Formula  Theory  Remark  log10 of the forward rate coefficient in s⁻¹ at 200 °C  log10 of the forward rate coefficient in s⁻¹ at 300 °C  log10 of the forward rate coefficient in s⁻¹ at 400 °C
fragmentation of surface-bound Al(CH3CH(CH2)CH3)3Cl into Al(CH3CH(CH2)CH3)2Cl and CH3CH(CH2)CH3 adsorbates on the (110) face of RhAl with a mixed aluminum–rhodium top layer  harmonic transition-state theory on r²SCAN+rVV10//rev-vdW-DF2  the same calculation in rev-vdW-DF2 missed its lab check on barriers  8.5  9.3  9.9